Computed values

A neutral interstitial C atom (C(i)) in tetragonal HfVAl2 in P4/mmm (calculated in a cell of 32 atoms) was studied in vdW-DF-C09, where its density of states N(E) averaged over approximately E_F ± 0.4 eV equals 0.742 states/eV per atom.

Within r2SCAN+SOC, the hexagonal FrZnAs (11-20) surface in P-6m2 (d_slab = 8.5 Å) is found to have an E_vac − E_CBM of 1.9 eV.